First-principles data

Within DFT-PBEsol, orthorhombic Sn₄Si₅Ge [Imm2, orthorhombic] is found to have an empirical Vickers hardness estimate of 5.558 GPa, a longitudinal wave velocity of the polycrystalline aggregate of 5.034 km/s, a transverse acoustic velocity vT in polycrystalline form of 2.874 km/s and a Debye characteristic temperature from elastic data of 322.5 K.

InAl2Ga3N6 [P1] was studied in DFT-PBEsol, where its empirical Vickers hardness estimate equals 14.95 GPa, its longitudinal wave velocity of the polycrystalline aggregate equals 7.572 km/s, its transverse acoustic velocity vT in polycrystalline form equals 4.247 km/s and its Debye characteristic temperature from elastic data equals 620.8 K.